{"compound": "RbMg4P2Bi", "space_group": "R-3m, no. 166", "method": "r²SCAN+SOC", "calculated minimum direct band gap [eV]": 0.910}